First-principles data

DFT (r2SCAN) predicts that an O atom (neighbours In at 2.08 Å (which has 6 O), In at 2.17 Å (6 O), In at 2.17 Å (5 O), In at 2.63 Å (5 O); 2.7 Å from the defect) at interstitial H (charge -1; as H on metal; nearest metals In at 1.8 Å, In at 2.0 Å, Ga at 2.8 Å, In at 3.0 Å and In at 3.6 Å) in amorphous In-Ga oxide (In:Ga = 1:2) (remark: such values missed their lab check; a learned potential made the glass; usually not the lowest form at this charge; includes a lasting rearrangement of the glass) has a quadrupole coupling C_Q of ¹⁷O of -2.61 MHz and a field-gradient asymmetry η of 0.65. transition-state theory on r²SCAN+rVV10 predicts that the reaction Si-CH3 + HF → Si-F + CH4 of one molecule with one Si-CH3 bond in a-SiC:H with 42 at.% H (modeled as Si40C44H60) (single typical site, bond length 1.86 Å, first shell of target Si: 4 C, of leaving C: 3 H and 1 Si, angles to the bond at C: 107°, 113°, 114°) (remark: not checked against measurements; the glass is a bond-switching model; other bonds change too; may be several orders of magnitude too high; no tunnelling or back reaction) has a log10 of the rate constant in s⁻¹ (once the molecule is beside the bond, 25 °C) of -16.1 and a log10 of the rate per bond in s⁻¹ (in equilibrium with the gas at 1 bar, 25 °C) of -22.2. hybrid DFT (HSE06) gives substitutional Ge on the N site in wurtzite AlN [P63mc, #186] (charge 0, spin 1/2, about C1 symmetry, nucleus: Al with 3 N at 1.85 to 1.89 Å and 1 Ge at 2.27 Å, 2.27 Å from the atom with the most spin) a quadrupole coupling eQVzz/h of ²⁷Al of 5.38 MHz, a field-gradient asymmetry η of 0.79, a net spin on the atom (in its Voronoi cell) of 0.096 electrons, a net s spin on the atom (in its PAW sphere) of 0.009 electrons, a net p spin on the atom (in its PAW sphere) of 0.031 electrons and a net d spin on the atom (in its PAW sphere) of 0.011 electrons. DFT (r2SCAN) predicts that an In atom (bonded to 6 O at 2.14 to 2.36 Å) in amorphous In-Zn oxide (In:Zn = 1:1) (defect-free, quenched sample 1) (remark: such values missed their lab check, which had only other elements; a learned potential made the glass) has a quadrupole coupling C_Q of ¹¹⁵In of -190 MHz and a field-gradient asymmetry η of 0.86. r²SCAN+rVV10 gives Si dangling bond with two Si and one O back bonds near the interface of Si(001) with a HfO2/SiO2 stack (0.6 Å into the Si from interface 1, the upper (001) face of Si against SiO2, total charge 0, reaction: Si-Cl + H2O → Si-OH + HCl) (remark: one path at one site in one model; the bonds that change differ from those named; not checked against measurements) an energy of the initial state relative to the neutral passivated site alone and H2O in the gas of 1.45 eV, an energy of the transition state relative to the neutral passivated site alone and H2O in the gas of 1.95 eV and an energy of the final state relative to the neutral passivated site alone and H2O in the gas of -1.20 eV. r²SCAN on r²SCAN+rVV10 geometries predicts that a Hf atom (in Cl3Hf; bonded to 3 Cl, and to 3 O of the surface) of the adsorbed product of the step O-H* + HfCl4 → O-HfCl3* + HCl on hydroxylated (001) surface of monoclinic HfO2 with 7.6 bridging OH groups per nm² (coverage 0.95 × 10¹⁴ cm⁻²) (remark: the product may have lower forms) has a Bader charge of Hf (ground state) of 2.52 e, a Bader charge of Hf (with the core hole, counting its charge) of 2.59 e and an adsorbate's gain of Bader electrons with the core hole (which overstates the charge transfer) of 0.40. HSE06 on r²SCAN+rVV10 geometries predicts that polar orthorhombic (Pca21) Hf0.5Zr0.5O2 with Y on 6.25% of the cation sites and compensating vacancies on 1.56% of the O sites ((111) film at -3% biaxial strain, one quasi-random Hf15Zr15Y2O63 cell) (remark: not checked against measurements) has a computed band gap (counting any defect levels) of 4.87 eV. PBEsol ΔSCF on r²SCAN+rVV10 geometries gives a Cl atom (bonded to Si, and to Ru of the surface) of intact adsorbed Si(nPr)Cl3 on Ru(0001) with one hcp-bound O atom per four top-layer Ru atoms (2×2 periodicity) (coverage 0.99 × 10¹⁴ cm⁻²) (remark: not checked against measurements; at best metastable, as a reacted form is lower) a core-level Cl 2p3/2 binding-energy shift (relative to Cl bonded to Si in gaseous Si(nPr)Cl3, after adding the adsorbate-free surface's work function) of -0.93 eV. rev-vdW-DF2 predicts that the band of the C-H stretch of CH3 bonded to N (2 modes per cell) at the reacting site before the step O-H* + O-SiMe2(NMe2)* → (O)2SiMe2* + HNMe2 (earlier: SiMe2(NMe2)2 binds at O-H and loses NMe2 as HNMe2) on a-SiO2 surface at a coverage of 4.1 OH/nm² (cell area 1.5 nm²) (remark: such values missed their lab check in r2SCAN+rVV10; one small patch, and a learned potential made the glass) has a harmonic wavenumber (intensity-weighted mean) of 2965 cm-1. ωB97M-V//ωB97X-D3(BJ) predicts that gaseous ScBr3 (name: scandium tribromide) has a change in the cation's energy on relaxing from the neutral's geometry of -0.64 eV and a change in the anion's energy on relaxing from the neutral's geometry of -0.28 eV. LAK on r²SCAN geometries predicts that 3C-SiC (F-43m) with Ga on 3.12% of the C sites (1.5×10²¹ cm⁻³) (periodic array of neutral dopants, at the undoped r2SCAN lattice, no spin-orbit coupling) (remark: not checked against measurements; the valence band edge is ill-defined) has a computed mean energy of the minority-spin Ga p level in the gap (above the valence band edge) of 1.13 eV, a computed bottom of the minority-spin Ga p level in the gap (above the valence band edge) of 0.81 eV, a computed top of the minority-spin Ga p level in the gap (above the valence band edge) of 1.38 eV, a filling of the minority-spin Ga p level in the gap of 67 % and a share on Ga of the minority-spin Ga p level in the gap of 30 %. CCSD(T)//ωB97X-D3(BJ) gives the gas-phase ion-pair formation e⁻ + CH2FCH=CH2 → CH2FCHCH⁺ (rearranged) + H⁻ + e⁻ (parent molecule: 3-fluoropropene) (remark: not checked against measurements) a thermochemical threshold energy at 0 K of 12.08 eV. CCSD(T)//ωB97X-D3(BJ) predicts that the gas-phase dissociative ionization e⁻ + TaH2Cl3 → TaH2Cl2⁺ + Cl + 2 e⁻ (remark: not checked against measurements) has a thermochemical threshold energy at 0 K of 11.86 eV. DFT (r2SCAN) predicts that W [Im-3m, #229] (under [210] uniaxial tensile stress) has a strain energy (at 1% tensile strain) of 2.1 meV/atom, a strain energy (at 2.5% tensile strain) of 12.7 meV/atom, a strain energy (at 5% tensile strain) of 48.4 meV/atom, a strain energy (at 7.5% tensile strain) of 102.3 meV/atom, a strain energy (at 10% tensile strain) of 169.4 meV/atom and a strain energy (at 12.5% tensile strain) of 243.1 meV/atom. PBEsol ΔSCF on r²SCAN+rVV10 geometries gives a C atom (bonded to H, N and 2 C; C-N 1.46 Å, C-C 1.52 to 1.53 Å) of gaseous N,N'-diisopropylformamidine (HiPr-fmd) (free molecule) a core-level C 1s binding energy (from the vacuum level, calibrated to one measured line) of 291.58 eV and a core-level C 1s binding-energy shift (relative to C bonded to 4 H in gaseous CH4) of 0.74 eV. HISS predicts that an interstitial H atom complexed with a vacancy on the O sublattice in beta-Ga2O3 [C2/m, #12] (O sublattice position coordinated by 4 Ga atoms, mean separation 2.01 Å, total spin magnetization 0 μB (charge state +3), 1 μB (charge state +2), metastable state of the +2 defect) (remark: one charge is never the lowest (negative U); the pair isn't bound at some charges; the host also self-traps holes; such values missed their lab check) has an emission width at 0 K (hole capture at charge +2) of 0.47 eV. r²SCAN + T-matrix and Boltzmann transport gives substitutional Ta on the B site in zinc blende BP [F-43m, #216] (uncharged, 2 unpaired e⁻) (remark: this method missed its lab check; leaves out scattering by the defect's spin or reorientation) a threshold defect concentration (lowering the lattice thermal conductivity at 300 K by 10%) of 1.2e+18 cm⁻³ and a threshold defect concentration (lowering the lattice thermal conductivity at 300 K by 50%) of 1.9e+19 cm⁻³. r²SCAN+rVV10 with PBEsol's Born charges and ε∞ gives perovskite BaTiO3 with 2 Y for Ba and 1 Ba vacancy in 8 formula units (lowest arrangement found, stress-free, space group P4mm, pseudocubic axes a ≤ b ≤ c, single domain at 0 K and fixed strain) (remark: this method missed its lab check; functionals give different forms of the perovskite cell; the cell is polar, so this may be a frozen ferroelectric's response) a permittivity between fields of ±1 MV/cm (along b) of 52.3, a polarization induced by 1 MV/cm (along b) of 4.54 μC/cm² and an energy density stored at 1 MV/cm (along b) of 2.27 J/cm³. scalar-relativistic CCSD(T) predicts that a single gas-phase pair of neutral Cl and Ag atoms (lowest-lying state found, measured from the free-atom dissociation limit) (remark: not checked against measurements) has an interaction energy (1.3 Å apart) of 28.17 eV, an interaction energy (1.4 Å apart) of 17.33 eV, an interaction energy (1.5 Å apart) of 10.04 eV, an interaction energy (1.6 Å apart) of 5.145 eV, an interaction energy (1.8 Å apart) of -0.239 eV and an interaction energy (2 Å apart) of -2.401 eV. DFT (r2SCAN) predicts that an interstitial H atom complexed with substitutional N on the S site in molybdenite (MoS2) [P63/mmc, #194] (2H polytype, at the measured lattice, charge 0, C3v symmetry, local vibrational mode: the highest of 5, mainly a stretch of N-H) has an anharmonic fundamental wavenumber (along this mode alone) of 3299 cm-1, an anharmonic first-overtone wavenumber of 6444 cm-1, an anharmonic fundamental wavenumber (with D in place of H) of 2445 cm-1, an anharmonic H/D wavenumber ratio of 1.350 and an anharmonic change of the wavenumber (from the harmonic one) of -4.4 %. DD-PBE0 predicts that N on O's site in amorphous In-Ga-Zn oxide (In:Ga:Zn = 1:4:1) (at an O site originally bonded to Ga at 1.85 Å, Ga at 1.90 Å, Ga at 2.13 Å, Zn at 2.20 Å, Fermi level at the conduction band minimum, against ½N2 and ½O2) (remark: a learned potential made the glass; not checked against measurements, and a related check on crystals missed; one site in one model; includes a lasting rearrangement of the glass) has a formation energy (charge +1) of 5.85 eV. r²SCAN+rVV10//rev-vdW-DF2 gives the TiSi(210) surface reaction TiI3* → TiI2* + I* (Si-terminated slab, cell edges b < c < a) (remark: this method puts whole depositions too far uphill) a reaction energy (each species adsorbed separately) of 0.63 eV. HSE06 on r²SCAN geometries gives a Zn atom (bonded to 4 O; 2.34 Å from the defect) at an O vacancy holding one H (charge +1; as H on metal; the missing O was bonded to 1 In and 3 Zn; nearest metals In at 1.9 Å, Zn at 2.0 Å, Zn at 2.0 Å, Zn at 2.3 Å and Zn at 3.4 Å) in amorphous In-Zn oxide (In:Zn = 1:3) (remark: such values missed their lab check; a learned potential made the glass; includes a lasting rearrangement of the glass) a quadrupole coupling C_Q of ⁶⁷Zn of 23.8 MHz. rev-vdW-DF2//r²SCAN+rVV10 predicts that the reaction H* + H* → H2(g) (recombinative desorption) at two neighbouring top atoms (Si-H and Si-H) on hydrogen-covered 4H-SiC(0001) (0.98 nm² surface cell) (remark: not checked against measurements; a structure isn't fully relaxed; its electronic state is in doubt) has a reaction energy (to the adsorbed products, before desorption) of 3.09 eV and a desorption energy of the gaseous product of 0.04 eV.